Formula & Space group & Theory & E$_{f}$ [eV atom⁻¹] \\
\hline
tetragonal Mo$_{4}$CrSi$_{3}$ & I4/mcm, no. 140 & SevenNet-0 (machine-learned potential) & -0.54 \\